Computed values

Compound & System & Theory & Remark & Nuclear quadrupole coupling constant C_Q of ⁷¹Ga [MHz] \\
\hline
a-In–Ga–Zn–O with cation ratio In:Ga:Zn = 1:4:1 & Ga atom (bonded to 4 O at 1.82 to 1.86 Å), defect-free, melt-quenched sample 1 & LAK on r2SCAN geometries & such values missed their lab check; a learned potential made the glass & 9.1 \\